First-principles data

At the r²SCAN level, an O atom (bonded to 4 Zn; 2.97 Å from the defect) at two interstitial H from a split H2 (charge 0; as one H on metal and a hydroxyl; the metals nearest to either H are Zn at 1.7 Å, Zn at 1.8 Å, Ga at 2.3 Å, Zn at 2.5 Å and In at 2.7 Å) in amorphous In-Ga-Zn oxide (In:Ga:Zn = 1:3:6) (remark: not checked against measurements; a learned potential made the glass; with the core hole its sign may differ) shows an initial-state O 1s binding-energy shift (relative to its element's mean in the defect-free film) of -0.26 eV and an initial-state O 1s binding-energy shift (relative to the same atom without the defect) of 0.11 eV.
At the r2SCAN+rVV10//rev-vdW-DF2 level, BH3 adsorbed on an Ir(111) slab already carrying 2.5 Me-amd per nm² (1.61 nm² cell, Me-amd: N,N'-dimethylacetamidinate) (remark: the same calculation in rev-vdW-DF2 missed its lab check on clean surfaces; the clean surface's cell may differ in width) shows a change in adsorption energy from the clean surface (positive if weaker) of 0.22 eV.
According to r2SCAN on HSE06 geometries, a nearest-neighbor Ti_Zr–F_O pair in monoclinic ZrO2 (P21/c) (charge -1, spin 1, on the O site with 3 Zr at a mean 2.09 Å, about C1 symmetry, nucleus: O with 3 Zr at 2.12 to 2.20 Å and 1 Ti at 2.29 Å, 2.29 Å from the atom with the most spin) (remark: the sign means little, as η is near 1) has a quadrupole coupling eQVzz/h of ¹⁷O of -0.83 MHz.
According to rev-vdW-DF2, the band of the symmetric C-H stretch of CH3 bonded to C (3 modes per cell) at the reacting site before the step O-SiH2(NHtBu)* + H2O → O-SiH2(OH)* + tBuNH2 (earlier: SiH2(NHtBu)2 binds at O-H and loses NHtBu as tBuNH2) on OH-terminated amorphous InGaZnO4 (6.9 OH nm⁻²) (in-plane cell area of 1.2 nm²) (remark: one small patch, and a learned potential made the glass) has a mean length of the stretching bonds of 1.104 Å.
According to RPBE on rescaled r2SCAN geometries, an additional O atom in a-Ti60Ni40 (in one cell, at the highest saddle of the easiest endless path, with nearby atoms Ti 1.90, Ni 1.97, Ti 1.99, Ti 2.07 Å away, without zero-point energy) (remark: not checked against measurements; for H in metallic glasses such barriers are mostly above the measured ones; a learned potential made the glass) has an activation energy of permeation (per atom, from triplet O2 gas) of -2.89 eV and an activation energy of diffusion of 2.13 eV.
At the r2SCAN on r2SCAN+rVV10 geometries level, a C atom (in C3H6O2; bonded to 2 H and 2 C) of reacted EtCOOH (turned into C4H9O2 (with CH3 from the slab, on Si)) on amorphous SiO2 (OSiMe3: 2.1 nm⁻², OH: 2.1 nm⁻²) (coverage 0.69 × 10¹⁴ cm⁻²) (remark: one small patch, and a learned potential made the glass; the surface is metastable, as it has a lower form; other products may be lower) shows a Bader charge of C (ground state) of 0.07 e, a Bader charge of C (with the core hole, counting its charge) of -1.07 e and an adsorbate's gain of Bader electrons with the core hole (which overstates the charge transfer) of 0.23.
According to HSE06 on r2SCAN geometries, a Ga atom (neighbours O at 1.83, 1.86, 1.88 and 1.89 Å; nearest metal Ga at 2.71 Å; 2.32 Å from the defect) at an O vacancy holding one H (charge 0; as H on metal; the missing O was bonded to 3 Ga; nearest metals Ga at 1.7 Å, Ga at 1.9 Å, Ga at 2.3 Å, Zn at 3.4 Å and Zn at 3.7 Å) in amorphous oxide of Ga and Zn in the atomic ratio 1:2 (remark: a learned potential made the glass; it may ionize in a larger cell; this form is never the stable one in HSE06) has a net s spin on the atom (in its PAW sphere) of 0.005 electrons, a net p spin on the atom (in its PAW sphere) of 0.005 electrons and a net d spin on the atom (in its PAW sphere) of 0.003 electrons.
According to PBEsol on HSE06 geometries, Hg on C's site in C (Fd-3m) (charge 0, spin 1, about C2v symmetry, nucleus: C with 4 C at 1.51 to 1.55 Å, 4.61 Å from the atom with the most spin, mean of 4 alike) has an isotropic ¹³C hyperfine coupling a of 8.55 MHz, an axial ¹³C hyperfine coupling b (A∥ = a + 2b) of 1.25 MHz and a net spin on the atom (in its Voronoi cell) of 0.019 electrons.
According to r²SCAN, a nearest-neighbor V_N–Be_Al pair in 2H-AlN (total magnetic moment 0 μB for q = +2 and 1 μB for q = +1) (remark: such energies were too low in their lab check) has a vertical emission energy if radiative (electron capture at charge +2) of 2.67 eV and a vertical photoionization energy (hole release from charge +2) of 2.24 eV.
According to RPBE//rev-vdW-DF2, the reaction Cu(P(CH3)3)(acac)* → Cu(CH3C(O)CHC(CH2)O)(P(CH3)3)* + H* on Al-terminated θ-CuAl2(001) precovered with 15.9 Al per nm² (1.83 nm² cell, acac: acetylacetonate) (remark: an adsorbed state may be short-lived; the surface itself rearranges) has an activation barrier from the adsorbed reactant of 1.09 eV.
At the r2SCAN on HSE06 geometries level, F on O's site next to Ge on Y's site in cubic Y2O3 (Ia-3) (charge -1, spin 1/2, on the Y site with 6 O at a mean 2.28 Å, about C1 symmetry, nucleus: F with 3 Y at 2.20 to 2.38 Å, part of the defect, 2.93 Å from the atom with the most spin) (remark: in a test radical the isotropic part was over 25% off the all-electron value) shows an isotropic ¹⁹F hyperfine coupling a of -33.8 MHz and an axial ¹⁹F hyperfine coupling b (A∥ = a + 2b) of -5.09 MHz.
According to RPBE//rev-vdW-DF2, SiH4* → SiH3* + H* over Si-terminated tetragonal MoSi2(112) in the presence of 1.8 C6H6 per nm² (in-plane cell area 1.65 nm²) has an energy of the transition state relative to the gas-phase reactant of 0.69 eV.
According to r2SCAN molecular dynamics, the recoil ejection of O from the surface of bare MgO(100) surface (kick 50° from the outward normal at a random open azimuth to the outermost O, which has 5 O-Mg bonds to the surface, 1.41 nm² cell at 0 K, single trajectory after a 13.41 eV recoil) has a greatest force pulling the O back of 1.98 eV/Å, a rise of the O at the greatest force of 2.08 Å, an angle of its flight from the normal (as the O comes clear) of 44 degrees, a kinetic energy of its lateral motion (as the O comes clear) of 1.06 eV, a kinetic energy of the slab (as the O comes clear) of 0.97 eV and a largest displacement in the slab (as the O comes clear) of 0.59 Å.
At the LAK on r2SCAN geometries level, an O atom (bonded to 1 In and 3 Zn; 2.45 Å from the defect) at an O vacancy holding two H (charge +2; as one H on metal and a hydroxyl; the missing O was bonded to 1 In and 3 Zn; nearest metals Zn at 1.7 Å, In at 1.9 Å, Zn at 2.2 Å, Zn at 2.7 Å and In at 3.3 Å) in amorphous In-Zn oxide (In:Zn = 1:2) (remark: such values missed their lab check; a learned potential made the glass) shows a quadrupole coupling C_Q of ¹⁷O of -2.90 MHz.
According to RPBE//rev-vdW-DF2, CH3CH(CH3)NCH2* → CH3CH(CH3)NCH* + H* on the Al-terminated NiAl(100) surface has an activation barrier from the adsorbed reactant of 0.62 eV and an energy of the transition state relative to the gas-phase reactant of -1.04 eV.
At the r2SCAN molecular dynamics level, the recoil ejection of O from the surface of a-HfO2 with F (reconstructed) (outward normal impulse on the oxygen atom, bound to the surface via 2 hafnium neighbors and recessed 2.49 Å from the highest atom, 1.19 nm² simulation cell at 0 K) (remark: not checked against measurements; a learned potential made the glass; from the kinematics of one elastic head-on hit from behind, so not a sputtering threshold) shows a minimum He ion energy to give the threshold recoil of 19.7 eV, a minimum Ne ion energy to give the threshold recoil of 12.8 eV, a minimum Ar ion energy to give the threshold recoil of 15.5 eV, a minimum Kr ion energy to give the threshold recoil of 23.5 eV, a minimum Xe ion energy to give the threshold recoil of 32.6 eV and a minimum electron energy to give the threshold recoil of 85.1 keV.
At the HSE06 on r2SCAN geometries level, an O atom (bonded to 2 In and 2 Ga; 2.85 Å from the defect) at an O vacancy holding two H (charge +2; as one H on metal and a hydroxyl; the missing O was bonded to 2 In and 2 Ga; nearest metals Ga at 1.9 Å, In at 2.2 Å, In at 2.3 Å, Ga at 3.3 Å and Ga at 3.5 Å) in amorphous oxide of In and Ga in the atomic ratio 2:1 (remark: such values missed their lab check; a learned potential made the glass) shows a quadrupole coupling C_Q of ¹⁷O of -2.32 MHz.
At the HSE06+rVV10 on r2SCAN+rVV10 geometries level, one Ti atom on free-standing monolayer 1H-MoTe2 with O in place of one Te of the upper face (remark: the same calculation in r2SCAN+rVV10 missed its lab check; at its deepest site the atom has taken the place of one Mo, which it pushed off) shows a binding energy (at its deepest site, against the free atom, positive if bound) of 5.49 eV and an energy relative to an adatom on the pristine sheet (at its deepest site) of -3.66 eV.
According to RPBE on r2SCAN geometries, Ti diffusion by exchange with a vacancy in Ni3Si (Pm-3m) (Ni sublattice, paired with V_Ni, rich limits at the elemental references or the onset of spontaneous vacancy formation, other compounds not considered) (remark: the same calculation in r2SCAN missed its lab check; an upper bound; diffusion in real samples may be far faster) has an activation energy of diffusion with equilibrium vacancies (Ni-rich) of 2.20 eV and an activation energy of diffusion with equilibrium vacancies (Si-rich) of 1.63 eV.
At the r2SCAN+rVV10 level, layered hexagonal phase of Al0.67Sc0.33N containing calcium at 8.33% and hafnium at 8.33% of the cation sites, constrained to stay flat (unstressed, disorder represented by a single Al24Sc16Hf4Ca4N48 quasirandom cell) shows a volume per cation site of 23.64 Å³ and a c/a ratio of 1.249.
At the DD-PBE0 on HSE06 geometries level, a nearest-neighbor Te_Si–C_Si pair in c-Si (charge +1, spin 1/2, about C3v symmetry, nucleus: Si with 1 C at 1.92 Å and 3 Si at 2.36 to 2.41 Å, 1.92 Å from the atom with the most spin, mean of 3 alike) (remark: sensitive to the k-mesh) shows a net spin on the atom (in its Voronoi cell) of 0.007 electrons.
At the ωB97X-D3(BJ) level, the reactant complex (RC) for the ligand-exchange reaction Al(CH3)2Cl + TiCl4 → Al(CH3)Cl2 + Ti(CH3)Cl3 in the gas phase (spin-zero state) shows a Ti-C distance (bond that the reaction forms) of 4.31 Å and a Ti-C Mayer bond order (bond that the reaction forms) of 0.00.
At the RPBE level, an individual W adatom on Pt(111) at +1.5% (tensile) in-plane biaxial strain (remark: not checked against measurements) shows a hopping diffusion barrier in the easiest direction of 0.479 eV and a barrier for exchange with a surface atom of 0.507 eV.
At the optB88-vdW on rev-vdW-DF2 geometries level, an ordered monolayer of the sulfonic acid C18H38O3S (R-SO3H → RSO3* + ½ H2, R = octadecyl) on bare Rh(111) substrate (surface density 3.22 molecules per nm², 1 in each cell) (remark: this kind of calculation missed its lab check; such changes were mostly too negative; noisy by about 0.05 eV) shows a change in work function on coating of -0.20 eV.
At the PBEsol on r2SCAN geometries level, one impact of a neutral 25 eV Ar atom on bare a-Al2O3 (perpendicular impact, aimed 0.83 Å laterally from an O atom lying 1.5 Å beneath the top and 1.21 Å from an Al atom 1.9 Å beneath the top, 0 K slab) (remark: not checked against measurements; one trajectory, not a mean; a learned potential made the glass) shows a lasting energy change (of the relaxed slab and whatever left it, at rest, over the untouched slab and the free projectile) of 1.04 eV.
At the PBEsol level, the band of the In-N stretch of N bonded to two C and In (mixed with the skeletal bend at N bonded to two C and In; one mode per cell) at the reacting site after the step SiMe3(NMe2) → SiMe3* + NMe2* on clean InP(110) slab (in-plane cell area of 1.5 nm²) (remark: not checked against measurements; the product may have lower forms; rough, from few k-points) shows an infrared intensity (per cell, summed over both in-plane directions) of 10 km/mol.
According to r2SCAN+rVV10, WSe2, 6 layers, AbA/CaC/BcB/CaC/AbA/BcB stacking (stacking order: bottom → top, anions: uppercase) (remark: not checked against measurements) has a valence band maximum relative to the vacuum above (at Γ) of -5.136 eV, a share of the valence band maximum on layer 1 from the bottom of 1 %, a share of the valence band maximum on layer 2 from the bottom of 5 %, a share of the valence band maximum on layer 3 from the bottom of 12 %, a share of the valence band maximum on layer 4 from the bottom of 29 % and a share of the valence band maximum on layer 5 from the bottom of 39 %.
According to binary-encounter-Bethe (BEB) theory on G0W0 levels//ωB97X-D3(BJ), gaseous OsOF (name: fluorooxoosmium) (remark: not checked against measurements) has a total electron-impact ionization cross section at 10 eV of 0.0913 Å², a total electron-impact ionization cross section at 12 eV of 0.654 Å², a total electron-impact ionization cross section at 15 eV of 1.50 Å², a total electron-impact ionization cross section at 20 eV of 3.24 Å², a total electron-impact ionization cross section at 30 eV of 5.69 Å² and a total electron-impact ionization cross section at 50 eV of 7.79 Å².
At the rev-vdW-DF2 level, adsorbed MoO2I2 on Mo(321) with preadsorbed H at 10.8 atoms/nm² (in-plane cell area 1.11 nm²) (remark: the layer rearranges into a higher form than its reference, and a lower one may exist; it may split as it lands) shows a shortest bond from adsorbate Mo to surface Mo of 2.56 Å, a shortest bond from adsorbate I to surface Mo of 2.85 Å, a shortest bond from adsorbate O to surface Mo of 2.00 Å, a longest Mo-I bond length within the adsorbate of 2.85 Å and a longest Mo-O bond length within the adsorbate of 2.04 Å.
According to r2SCAN+rVV10, polar Pca2₁ HfO2 containing Be on 3.12% of cation sites together with compensating O-site vacancies on 1.56% of O sites (biaxially strained (-2%) (111) film, single Hf31BeO63 SQS, coherent polarization reversal through the tetragonal structure) (remark: not checked against measurements; the tetragonal structure is distorted) has a switching barrier of 53.3 meV per formula unit, an energy of the reversed state relative to the start, with the dopants left in place of -1.5 meV per formula unit, a spontaneous polarization (half the charge switched along c) of 53.9 μC/cm² and a spontaneous polarization (normal to the film) of 32.2 μC/cm².
According to PBE0-D4//rev-vdW-DF2, the transfer of HgI2 from the crystal to the gas phase (layered form in space group I41/amd, primitive cell containing 8 formula units) (remark: the same calculation in rev-vdW-DF2 missed its lab check on differences between like compounds) has a static sublimation energy (no vibrations) of 98.2 kJ/mol, a sublimation enthalpy at 298 K of 94.5 kJ/mol and a D4 dispersion part of the static sublimation energy of 78.4 kJ/mol.
At the r²SCAN level, a free-standing 0.44 nm diameter [10-10] nanowire of Pd2Al3 (P-3m1) (7 atoms per repeat, as Al4Pd3) (remark: this method missed its lab check on elements' work functions; partly reconstructed from the ideal cut; magnetic here, unlike the bulk, perhaps spuriously) shows a work function of 3.79 eV.